Relaxed structures from a DFT study of these cases:
- an O vacancy with added H near the interface of SiO2 on the polar faces of 4H-SiC
- an O vacancy near the interface of SiO2 on the polar faces of 4H-SiC

They can include metastable forms and reference structures, such as a clean host or a free molecule. Learned potentials proposed many of the starting structures, and made any amorphous part.

A periodic cell (C91H9O62Si120, charge +1), relaxed in r2SCAN:
282
Lattice="11.0972 0 0 -0.4268 11.089 0 -0.8096 0.6209 25.9901" pbc="T T T"
C 4.052 4.633 0.494
C 4.928 1.633 0.647
C 3.166 7.626 0.619
C 7.956 1.039 0.735
C 0.968 5.3 0.723
C 6.153 6.861 0.69
C 8.273 9.027 0.696
C 10.846 0.113 0.76
C 1.882 2.382 0.757
C 10.009 3.053 0.781
C 7.029 3.89 0.77
C 9.181 6.068 0.809
C 0.181 8.29 0.797
C 5.3 9.816 0.78
C 2.313 10.561 0.753
Si 3.621 2.897 1.232
Si 2.75 5.853 1.165
Si 6.593 2.176 1.346
Si 5.733 5.129 1.286
Si 7.85 7.321 1.346
Si 4.874 8.085 1.328
Si 1.893 8.82 1.339
Si 7.03 10.321 1.269
Si 1.456 0.662 1.378
Si 0.602 3.579 1.381
Si 8.734 4.319 1.387
Si -0.227 6.586 1.431
Si 9.981 9.5 1.374
Si 4.03 11.042 1.361
Si 9.629 1.366 1.494
C 2.752 5.846 3.122
C 6.596 2.154 3.234
C 3.621 2.901 3.161
C 5.728 5.114 3.189
C 7.876 7.322 3.23
C 4.879 8.074 3.213
C 1.907 8.808 3.229
C 7.035 10.314 3.19
C 4.036 11.039 3.24
C 1.47 0.671 3.258
C 9.603 1.391 3.329
C 0.62 3.612 3.26
C 8.737 4.36 3.26
C -0.22 6.575 3.285
C 10.001 9.524 3.256
Si 5.312 3.39 3.84
Si 2.343 4.129 3.819
Si 4.451 6.344 3.82
Si 1.499 7.076 3.848
Si 6.593 8.574 3.834
Si 6.173 0.432 3.859
Si 3.187 1.182 3.856
Si 0.213 1.899 3.919
Si 8.3 2.636 3.889
Si 10.447 4.848 3.889
Si 7.439 5.598 3.851
Si 9.584 7.807 3.885
Si 3.609 9.31 3.863
Si 0.621 10.029 3.878
Si 8.728 10.754 3.897
C 5.319 3.387 5.744
C 2.35 4.131 5.734
C 7.448 5.602 5.746
C 4.46 6.35 5.729
C 1.5 7.08 5.748
C 6.596 8.571 5.737
C 6.176 0.423 5.755
C 3.191 1.179 5.762
C 0.208 1.902 5.796
C 8.303 2.638 5.772
C 10.45 4.856 5.771
C 9.591 7.813 5.771
C 3.614 9.31 5.761
C 0.628 10.035 5.776
C 8.73 10.761 5.781
Si 1.49 0.674 6.406
Si 9.586 1.402 6.388
Si 6.592 2.145 6.379
Si 3.62 2.9 6.387
Si 0.647 3.635 6.381
Si 8.735 4.368 6.373
Si 5.736 5.118 6.361
Si 2.77 5.851 6.382
Si -0.209 6.585 6.372
Si 7.871 7.334 6.363
Si 4.892 8.074 6.372
Si 1.915 8.806 6.392
Si 10.018 9.538 6.4
Si 7.022 10.284 6.397
Si 4.044 11.033 6.392
C 5.737 5.123 8.249
C 7.873 7.344 8.244
C 1.493 0.679 8.301
C 9.589 1.401 8.264
C 6.592 2.138 8.267
C 3.625 2.896 8.292
C 0.656 3.638 8.264
C 8.742 4.369 8.254
C 2.771 5.853 8.285
C -0.201 6.593 8.252
C 4.898 8.076 8.274
C 1.92 8.81 8.289
C 10.023 9.546 8.289
C 7.025 10.29 8.294
C 4.047 11.031 8.295
Si 7.004 3.871 8.841
Si 9.175 6.127 8.831
Si 7.886 0.929 8.919
Si 4.894 1.662 8.945
Si 1.922 2.412 8.929
Si 10.051 3.118 8.854
Si 4.046 4.62 8.922
Si 1.065 5.358 8.913
Si 6.176 6.843 8.893
Si 3.201 7.577 8.922
Si 0.211 8.313 8.906
Si 8.308 9.058 8.909
Si 5.32 9.797 8.931
Si 2.348 10.535 8.928
Si -0.65 11.277 8.914
C 10.065 3.109 10.72
C 6.999 3.866 10.696
C 9.178 6.135 10.684
C 7.893 0.936 10.835
C 1.924 2.422 10.842
C 4.053 4.622 10.837
C 1.067 5.356 10.828
C 6.181 6.845 10.797
C 3.208 7.581 10.834
C 0.211 8.311 10.803
C 8.311 9.061 10.811
C 5.325 9.799 10.848
C 2.351 10.541 10.829
C -0.649 11.288 10.813
C 4.897 1.664 10.885
Si 8.747 4.37 11.107
Si 1.492 0.69 11.427
Si 5.786 5.109 11.4
Si -0.24 6.577 11.401
Si 7.898 7.315 11.395
Si 1.915 8.814 11.432
Si 10.031 9.557 11.408
Si 9.603 1.438 11.455
Si 6.623 2.182 11.452
Si 3.617 2.914 11.51
Si 0.62 3.634 11.459
Si 2.779 5.857 11.462
Si 4.916 8.073 11.475
Si 7.037 10.295 11.455
Si 4.048 11.017 11.512
C 8.756 4.359 12.836
C 1.5 0.694 13.293
C 5.833 5.1 13.294
C -0.264 6.551 13.309
C 7.919 7.29 13.299
C 1.901 8.814 13.312
C 10.038 9.572 13.285
C 9.601 1.465 13.444
C 6.643 2.204 13.387
C 0.583 3.638 13.421
C 2.8 5.873 13.377
C 4.936 8.069 13.428
C 7.043 10.297 13.354
C 3.602 2.936 13.486
C 4.059 11.006 13.476
Si 10.222 4.812 13.849
Si 7.656 5.462 13.808
Si 8.38 2.894 13.878
Si 4.566 6.315 13.938
Si 1.44 7.09 13.91
Si 9.617 7.828 13.859
Si 0.639 10.059 13.904
Si 8.754 10.788 13.947
Si 6.227 0.468 14.007
Si 3.18 1.168 14.004
Si 0.239 1.888 14.003
Si 5.367 3.429 13.969
Si 2.263 4.208 14.048
Si 6.678 8.542 13.976
Si 3.577 9.229 14.057
C 8.76 4.434 15.153
H 1.274 7.159 15.357
O 9.556 7.949 15.497
O 6.311 0.607 15.644
O 2.95 1.066 15.644
O 5.535 3.631 15.621
O 4.787 6.17 15.586
O 7 8.576 15.618
O 0.686 10.223 15.555
O 8.76 10.53 15.592
O 0.4 1.663 15.679
O 2.008 4.48 15.673
O 3.339 8.939 15.676
Si 8.503 9.011 16.137
Si 1.518 0.561 16.245
H 8.811 4.505 16.235
Si 5.142 4.905 16.529
H 10.2 1.711 16.909
Si 2.368 5.13 17.115
O 2.416 6.744 17.134
Si 3.067 8.238 17.123
Si 6.379 0.807 17.233
O 3.862 4.587 17.456
O 5.07 1.634 17.747
O 6.245 5.185 17.712
O 8.752 8.94 17.715
O 9.781 1.615 17.784
H 7.52 4.119 17.774
O 4.534 8.149 17.799
O 6.05 10.404 17.888
O 1.175 11.508 17.851
O 2.091 9.114 18.071
Si 8.283 1.889 18.235
O 8.25 3.729 18.342
O 1.463 4.54 18.323
O 8.853 6.394 18.624
Si 5.553 9.051 18.651
Si 8.371 7.941 18.916
Si 1.449 10.315 18.945
O 6.765 8.054 19.054
Si 4.558 2.229 19.173
O 2.983 2.55 19.212
Si 5.756 5.082 19.334
Si 8.566 5.052 19.47
O 5.378 3.545 19.59
Si 1.868 3.636 19.623
O 0.029 9.979 19.63
H 4.745 6.054 19.713
O 8.089 1.437 19.761
O 4.818 9.522 19.993
O 0.545 2.861 20.153
O 7.141 5.267 20.179
O 2.467 10.659 20.18
O 4.959 1.115 20.252
O 9.102 8.422 20.254
O 9.729 4.597 20.426
Si 4.019 10.736 20.68
Si 10.074 9.6 20.795
O 2.405 4.582 20.852
Si -0.522 3.447 21.229
O 9.135 10.851 21.215
Si 8.615 1.07 21.259
O 9.538 2.327 21.705
O 1.03 6.653 21.725
Si 1.615 5.195 22.145
O -0.231 8.994 22.065
O 7.298 0.885 22.182
O 4.471 10.656 22.227
O 0.338 4.18 22.4
Si 0.202 7.603 22.752
Si 5.583 11.494 23.078
O 9.967 6.766 23.186
O 2.486 5.428 23.485
O 5.203 1.557 23.829
O 1.167 7.885 24.021
O 8.821 4.458 24.092
O 4.131 3.697 24.225
O 9.758 2.04 24.312
O 5.04 6.002 24.282
O 3.938 8.208 24.261
O 6.677 8.236 24.272
O 2.358 10.115 24.32
O 8.693 10.389 24.32
O 6.142 10.631 24.302
O -0.013 11.247 24.324
O 2.613 1.589 24.363
Si 9.583 5.87 24.475
Si 3.657 5.164 24.596
Si 4.068 2.203 24.758
Si 5.311 7.515 24.814
Si 2.44 8.565 24.762
Si 7.312 9.663 24.835
Si 1.486 11.325 24.902
Si 9.623 11.633 24.888
Si 8.789 3.123 25.049
O 7.44 2.136 25.323
O -0.096 5.663 25.28
O 8.549 6.768 25.348
H 0.99 3.014 25.652
H 6.251 4.497 25.665
H -0.649 8.866 25.691
H 4.456 10.449 25.678

A periodic cell (C91H9O62Si120, charge +1), relaxed in HSE06:
282
Lattice="11.0972 0 0 -0.4268 11.089 0 -0.8096 0.6209 25.9901" pbc="T T T"
C 4.044 4.633 0.522
C 3.156 7.627 0.647
C 4.927 1.634 0.678
C 0.958 5.302 0.75
C 6.143 6.862 0.723
C 8.262 9.034 0.728
C 10.839 0.12 0.794
C 7.953 1.049 0.765
C 1.877 2.385 0.792
C 10.003 3.055 0.821
C 7.023 3.894 0.805
C 9.176 6.072 0.831
C 0.173 8.294 0.833
C 5.295 9.82 0.811
C 2.308 10.566 0.788
Si 2.741 5.854 1.191
Si 3.619 2.9 1.257
Si 5.723 5.131 1.31
Si 7.025 10.33 1.298
Si 1.448 0.667 1.406
Si 6.588 2.18 1.379
Si 0.596 3.583 1.413
Si 8.728 4.324 1.416
Si 7.842 7.323 1.369
Si 4.865 8.087 1.351
Si 1.887 8.823 1.365
Si 9.97 9.505 1.4
Si 4.026 11.047 1.387
Si 9.623 1.37 1.527
Si -0.235 6.588 1.461
C 3.616 2.906 3.189
C 5.723 5.117 3.218
C 2.746 5.848 3.151
C 4.874 8.076 3.24
C 7.03 10.32 3.221
C 1.463 0.676 3.287
C 6.59 2.161 3.267
C 0.613 3.616 3.293
C 8.731 4.365 3.292
C -0.226 6.577 3.317
C 7.871 7.324 3.256
C 1.902 8.81 3.255
C 9.994 9.529 3.285
C 4.032 11.043 3.267
C 9.597 1.397 3.364
Si 2.335 4.132 3.843
Si 4.446 6.346 3.843
Si 6.168 0.44 3.883
Si 3.182 1.187 3.873
Si 0.206 1.903 3.944
Si 8.294 2.642 3.916
Si 5.306 3.396 3.865
Si 10.44 4.851 3.917
Si 7.432 5.601 3.875
Si 1.493 7.078 3.871
Si 9.577 7.81 3.906
Si 6.59 8.577 3.853
Si 3.605 9.313 3.879
Si 0.616 10.034 3.894
Si 8.722 10.761 3.921
C 6.172 0.435 5.78
C 3.187 1.184 5.777
C 0.202 1.908 5.822
C 8.297 2.646 5.803
C 5.313 3.392 5.771
C 2.338 4.134 5.762
C 10.441 4.858 5.802
C 7.444 5.604 5.775
C 4.459 6.349 5.755
C 1.492 7.081 5.773
C 9.586 7.816 5.792
C 6.596 8.573 5.759
C 3.612 9.314 5.774
C 0.626 10.041 5.789
C 8.726 10.773 5.805
Si 1.488 0.68 6.412
Si 9.582 1.415 6.413
Si 6.587 2.157 6.406
Si 3.612 2.904 6.4
Si 0.634 3.636 6.409
Si 8.728 4.372 6.401
Si 5.736 5.117 6.388
Si 2.765 5.853 6.396
Si -0.22 6.587 6.394
Si 7.872 7.334 6.385
Si 4.889 8.077 6.38
Si 1.913 8.81 6.394
Si 10.015 9.545 6.4
Si 7.016 10.291 6.404
Si 4.04 11.037 6.398
C 1.493 0.687 8.305
C 9.586 1.422 8.299
C 6.588 2.156 8.305
C 3.616 2.902 8.303
C 0.635 3.638 8.303
C 8.736 4.372 8.29
C 5.744 5.117 8.287
C 2.769 5.854 8.296
C -0.216 6.591 8.284
C 7.879 7.338 8.276
C 4.894 8.08 8.277
C 1.92 8.814 8.286
C 10.022 9.555 8.28
C 7.018 10.296 8.293
C 4.043 11.037 8.296
Si 7.879 0.93 8.923
Si 4.881 1.665 8.947
Si 1.916 2.417 8.937
Si 10.023 3.143 8.918
Si 7.026 3.882 8.905
Si 4.043 4.62 8.93
Si 1.066 5.358 8.919
Si 9.164 6.102 8.883
Si 6.167 6.85 8.895
Si 3.197 7.581 8.918
Si 0.21 8.324 8.888
Si 8.309 9.072 8.891
Si 5.314 9.801 8.927
Si 2.345 10.54 8.922
Si -0.647 11.283 8.902
C 7.886 0.934 10.825
C 10.026 3.142 10.832
C 7.035 3.878 10.802
C 4.053 4.623 10.843
C 1.073 5.356 10.825
C 9.167 6.102 10.775
C 6.172 6.856 10.789
C 3.204 7.584 10.826
C 0.216 8.327 10.767
C 8.315 9.085 10.775
C 5.317 9.804 10.838
C 2.349 10.545 10.818
C -0.638 11.289 10.784
C 4.875 1.664 10.871
C 1.919 2.43 10.85
Si 7.886 7.361 11.342
Si 1.492 0.691 11.413
Si 9.608 1.401 11.436
Si 6.593 2.154 11.439
Si 8.74 4.381 11.379
Si 5.774 5.127 11.397
Si -0.213 6.605 11.355
Si 1.915 8.822 11.414
Si 10.037 9.562 11.371
Si 7.027 10.299 11.435
Si 3.616 2.918 11.518
Si 0.627 3.641 11.47
Si 2.781 5.863 11.456
Si 4.905 8.082 11.466
Si 4.037 11.016 11.508
C -0.221 6.605 13.218
C 7.913 7.374 13.198
C 10.054 9.552 13.236
C 1.499 0.7 13.27
C 6.573 2.133 13.324
C 8.722 4.247 13.293
C 5.812 5.126 13.284
C 1.902 8.825 13.288
C 7.028 10.299 13.327
C 9.63 1.358 13.353
C 0.601 3.638 13.433
C 2.794 5.879 13.362
C 4.925 8.076 13.408
C 3.616 2.944 13.495
C 4.034 10.992 13.464
Si 10.42 4.941 13.826
Si 7.527 5.682 13.757
Si 9.625 7.835 13.81
Si 8.292 2.515 13.9
Si 4.538 6.335 13.939
Si 1.462 7.117 13.888
Si 6.661 8.573 13.944
Si 0.639 10.064 13.881
Si 8.762 10.72 13.907
Si 6.182 0.431 14.015
Si 3.172 1.167 14.002
Si 0.229 1.864 13.992
Si 5.391 3.428 13.974
Si 2.286 4.214 14.063
Si 3.564 9.231 14.053
C 8.871 5.022 14.824
H 1.252 7.153 15.332
H 8.306 2.503 15.378
O 9.566 7.931 15.432
O 0.673 10.224 15.52
O 8.765 10.476 15.536
O 6.293 0.601 15.628
O 2.922 1.064 15.624
O 0.385 1.651 15.648
O 5.646 3.683 15.588
H 8.667 4.33 15.632
O 4.784 6.17 15.557
O 7.015 8.535 15.561
O 1.949 4.515 15.652
O 3.326 8.921 15.654
Si 8.511 8.97 16.111
Si 1.497 0.552 16.237
Si 5.182 4.927 16.531
H 10.131 1.65 16.962
Si 2.387 5.127 17.102
O 2.458 6.739 17.097
Si 3.082 8.241 17.127
Si 6.417 0.829 17.243
O 3.857 4.509 17.34
O 5.025 1.545 17.731
O 6.203 5.324 17.698
O 8.771 8.861 17.668
O 9.689 1.371 17.77
O 4.54 8.196 17.797
O 6.104 10.39 17.832
O 1.17 11.482 17.831
O 2.065 9.095 18.042
Si 8.281 1.977 18.266
O 8.427 3.627 18.34
O 1.499 4.566 18.323
O 8.874 6.34 18.567
Si 5.604 9.071 18.634
Si 8.393 7.863 18.886
Si 1.454 10.299 18.939
O 6.791 8.046 19.029
Si 4.561 2.222 19.134
O 2.988 2.562 19.193
Si 8.602 4.921 19.334
Si 5.827 5.07 19.3
O 5.406 3.529 19.473
Si 1.881 3.643 19.622
O 0.05 9.977 19.647
O 8.04 1.376 19.756
H 4.801 5.988 19.784
O 4.888 9.568 19.977
O 0.553 2.874 20.126
O 7.211 5.199 20.12
O 2.504 10.63 20.143
O 9.129 8.396 20.205
O 4.938 1.152 20.268
O 9.754 4.64 20.417
Si 4.05 10.753 20.66
Si 10.064 9.58 20.779
O 2.41 4.579 20.86
Si 8.612 1.057 21.229
Si -0.537 3.464 21.184
O 9.124 10.822 21.216
O 9.55 2.312 21.661
O 1.042 6.638 21.759
O -0.251 8.966 22.058
O 7.32 0.883 22.207
Si 1.607 5.167 22.151
O 4.485 10.666 22.216
O 0.335 4.155 22.385
Si 0.201 7.594 22.76
Si 5.595 11.496 23.073
O 9.977 6.761 23.23
O 2.474 5.382 23.508
O 5.203 1.54 23.853
O 1.165 7.894 24.033
O 8.808 4.465 24.15
O 9.734 2.04 24.344
O 4.162 3.696 24.273
O 5.019 6.011 24.316
O 3.931 8.221 24.3
O 6.671 8.234 24.322
O 6.138 10.628 24.31
O 2.615 1.597 24.407
O 2.347 10.123 24.36
O 8.692 10.386 24.372
O -0.018 11.266 24.367
Si 9.583 5.871 24.509
Si 3.647 5.155 24.613
Si 4.08 2.197 24.78
Si 5.297 7.52 24.843
Si 2.427 8.571 24.782
Si 7.301 9.67 24.86
Si 1.481 11.336 24.934
Si 9.612 11.64 24.918
Si 8.778 3.124 25.085
O -0.107 5.661 25.331
O 7.432 2.143 25.38
O 8.559 6.773 25.392
H 0.985 3.017 25.688
H 6.242 4.5 25.701
H -0.658 8.869 25.728
H 4.459 10.453 25.708

A periodic cell (C91H9O62Si120, net moment 1 μB), relaxed in HSE06:
282
Lattice="11.0972 0 0 -0.4268 11.089 0 -0.8096 0.6209 25.9901" pbc="T T T"
C 4.043 4.621 0.517
C 3.155 7.615 0.642
C 4.926 1.623 0.672
C 0.957 5.29 0.744
C 6.142 6.851 0.718
C 8.261 9.022 0.72
C 10.838 0.108 0.787
C 7.953 1.037 0.757
C 1.876 2.373 0.785
C 10.003 3.043 0.813
C 7.022 3.882 0.798
C 9.175 6.06 0.824
C 0.172 8.282 0.826
C 5.294 9.808 0.804
C 2.307 10.554 0.782
Si 2.74 5.842 1.189
Si 3.618 2.888 1.255
Si 5.722 5.119 1.308
Si 4.864 8.076 1.349
Si 7.024 10.318 1.294
Si 1.448 0.654 1.403
Si 6.587 2.168 1.374
Si 0.596 3.571 1.409
Si 8.727 4.312 1.411
Si 7.842 7.312 1.365
Si 1.885 8.811 1.363
Si 9.97 9.493 1.396
Si 4.025 11.034 1.384
Si 9.623 1.358 1.522
Si -0.236 6.577 1.457
C 2.745 5.837 3.143
C 3.615 2.893 3.182
C 5.721 5.105 3.211
C 7.87 7.312 3.248
C 4.872 8.065 3.233
C 1.901 8.798 3.25
C 7.029 10.307 3.212
C 1.463 0.663 3.28
C 6.589 2.147 3.258
C 0.613 3.603 3.285
C 8.73 4.352 3.283
C -0.226 6.565 3.309
C 9.993 9.516 3.277
C 4.03 11.03 3.261
C 9.597 1.384 3.355
Si 2.336 4.12 3.84
Si 4.444 6.334 3.84
Si 6.167 0.425 3.88
Si 3.181 1.174 3.873
Si 0.206 1.89 3.941
Si 8.293 2.629 3.91
Si 5.305 3.383 3.862
Si 10.44 4.838 3.912
Si 7.431 5.589 3.871
Si 1.492 7.066 3.87
Si 9.576 7.797 3.904
Si 6.588 8.564 3.851
Si 3.603 9.301 3.88
Si 0.615 10.021 3.895
Si 8.721 10.747 3.917
C 4.455 6.339 5.745
C 6.17 0.418 5.77
C 3.186 1.172 5.773
C 0.202 1.895 5.813
C 8.296 2.631 5.79
C 5.312 3.379 5.761
C 2.341 4.123 5.752
C 10.441 4.845 5.79
C 7.442 5.592 5.763
C 1.492 7.069 5.766
C 9.585 7.803 5.785
C 6.593 8.56 5.751
C 3.61 9.301 5.771
C 0.624 10.028 5.786
C 8.724 10.755 5.795
Si 1.486 0.668 6.415
Si 9.58 1.397 6.404
Si 6.585 2.14 6.398
Si 3.612 2.892 6.402
Si 0.637 3.625 6.402
Si 8.727 4.359 6.394
Si 5.732 5.107 6.381
Si 2.764 5.841 6.398
Si -0.219 6.574 6.391
Si 7.869 7.321 6.382
Si 4.887 8.064 6.383
Si 1.911 8.797 6.399
Si 10.012 9.53 6.404
Si 7.015 10.275 6.405
Si 4.038 11.024 6.4
C 1.492 0.675 8.302
C 9.584 1.4 8.278
C 6.584 2.136 8.284
C 3.616 2.891 8.3
C 0.642 3.628 8.282
C 8.734 4.356 8.27
C 5.737 5.11 8.267
C 2.768 5.841 8.294
C -0.213 6.578 8.271
C 7.874 7.327 8.262
C 4.893 8.066 8.276
C 1.916 8.801 8.287
C 10.019 9.538 8.28
C 7.017 10.28 8.291
C 4.041 11.022 8.294
Si 7.878 0.917 8.92
Si 4.881 1.653 8.948
Si 1.913 2.408 8.943
Si 10.034 3.12 8.889
Si 7.011 3.866 8.877
Si 4.045 4.611 8.938
Si 1.062 5.346 8.925
Si 9.164 6.095 8.87
Si 6.169 6.834 8.902
Si 3.196 7.568 8.926
Si 0.207 8.305 8.899
Si 8.306 9.052 8.902
Si 5.313 9.787 8.932
Si 2.342 10.527 8.928
Si -0.651 11.268 8.904
C 7.008 3.857 10.741
C 9.165 6.088 10.736
C 7.884 0.922 10.818
C 10.046 3.108 10.764
C 4.059 4.617 10.847
C 1.068 5.345 10.826
C 6.175 6.84 10.792
C 3.204 7.573 10.828
C 0.209 8.305 10.777
C 8.311 9.06 10.785
C 5.316 9.791 10.838
C 2.345 10.533 10.819
C -0.642 11.275 10.781
C 4.873 1.651 10.868
C 1.914 2.425 10.852
Si 8.734 4.334 11.272
Si 1.488 0.685 11.415
Si 9.607 1.402 11.431
Si 6.595 2.153 11.435
Si 5.793 5.11 11.422
Si -0.232 6.576 11.383
Si 7.893 7.322 11.375
Si 1.909 8.807 11.421
Si 10.033 9.55 11.378
Si 7.029 10.285 11.44
Si 3.612 2.911 11.52
Si 0.607 3.637 11.488
Si 2.778 5.85 11.464
Si 4.91 8.066 11.474
Si 4.037 11.006 11.51
C 8.729 4.279 13.06
C -0.242 6.575 13.248
C 7.92 7.329 13.236
C 10.048 9.563 13.238
C 1.496 0.698 13.271
C 6.59 2.149 13.324
C 5.852 5.12 13.309
C 1.899 8.814 13.293
C 7.03 10.29 13.329
C 9.617 1.388 13.354
C 2.797 5.871 13.364
C 4.931 8.066 13.413
C 3.608 2.941 13.488
C 0.564 3.655 13.45
C 4.04 10.991 13.464
Si 9.626 7.835 13.812
Si 8.32 2.651 13.857
Si 10.246 4.911 13.917
Si 7.671 5.566 13.867
Si 4.561 6.313 13.937
Si 1.442 7.093 13.887
Si 6.679 8.545 13.946
Si 0.636 10.06 13.878
Si 8.757 10.747 13.903
Si 6.199 0.445 14.006
Si 3.172 1.167 13.995
Si 0.222 1.88 13.986
Si 5.389 3.434 13.969
Si 3.568 9.222 14.046
Si 2.26 4.21 14.055
H 8.364 2.781 15.338
C 8.96 5.339 15.282
H 1.265 7.147 15.335
O 9.596 7.992 15.438
O 0.676 10.221 15.521
O 8.757 10.513 15.539
O 6.3 0.621 15.625
O 2.924 1.062 15.621
O 0.381 1.648 15.647
O 5.599 3.659 15.599
O 4.773 6.166 15.567
O 7.023 8.552 15.573
O 1.975 4.504 15.66
O 3.329 8.93 15.655
Si 8.516 9.004 16.107
Si 1.495 0.554 16.225
H 8.984 5.505 16.35
Si 5.178 4.92 16.529
H 10.117 1.663 16.938
Si 2.393 5.131 17.099
O 2.455 6.744 17.109
Si 3.082 8.244 17.117
Si 6.418 0.85 17.232
O 3.863 4.529 17.378
O 5.029 1.562 17.741
O 6.207 5.313 17.7
O 8.771 8.881 17.671
O 9.695 1.41 17.766
O 4.538 8.208 17.797
O 6.1 10.412 17.833
O 1.169 11.486 17.825
O 2.068 9.096 18.045
Si 8.28 1.993 18.264
O 1.495 4.577 18.322
O 8.415 3.637 18.4
O 8.865 6.355 18.592
Si 5.6 9.089 18.622
Si 8.387 7.886 18.884
Si 1.455 10.305 18.928
O 6.786 8.067 19.029
Si 4.555 2.236 19.138
O 2.977 2.563 19.2
Si 5.81 5.082 19.295
Si 8.581 4.941 19.369
O 5.392 3.543 19.502
Si 1.872 3.652 19.614
O 0.053 9.983 19.649
O 8.048 1.359 19.749
H 4.783 6.005 19.767
O 4.887 9.582 19.972
O 0.535 2.898 20.122
O 7.183 5.229 20.138
O 2.499 10.638 20.141
O 9.119 8.416 20.209
O 4.928 1.166 20.277
O 9.733 4.673 20.459
Si 4.044 10.762 20.654
Si 10.068 9.589 20.778
O 2.406 4.577 20.862
Si 8.614 1.06 21.223
Si -0.549 3.481 21.189
O 9.141 10.835 21.232
O 9.538 2.325 21.659
O 1.04 6.636 21.758
O -0.25 8.964 22.056
O 7.321 0.881 22.204
Si 1.606 5.165 22.151
O 4.481 10.667 22.212
O 0.335 4.154 22.394
Si 0.197 7.591 22.757
Si 5.595 11.492 23.066
O 9.974 6.756 23.226
O 2.474 5.383 23.507
O 5.206 1.534 23.852
O 1.159 7.888 24.032
O 8.81 4.453 24.142
O 9.737 2.028 24.338
O 4.152 3.685 24.266
O 5.02 5.998 24.312
O 3.927 8.206 24.294
O 6.667 8.225 24.315
O 6.138 10.618 24.299
O 2.616 1.583 24.399
O 2.348 10.111 24.355
O 8.691 10.375 24.366
O -0.018 11.253 24.362
Si 9.582 5.861 24.503
Si 3.646 5.146 24.611
Si 4.078 2.187 24.776
Si 5.296 7.508 24.84
Si 2.425 8.559 24.78
Si 7.298 9.66 24.855
Si 1.481 11.323 24.931
Si 9.612 11.628 24.913
Si 8.781 3.112 25.08
O -0.107 5.652 25.323
O 7.434 2.131 25.372
O 8.555 6.76 25.384
H 0.985 3.004 25.681
H 6.241 4.488 25.694
H -0.657 8.858 25.721
H 4.458 10.442 25.701
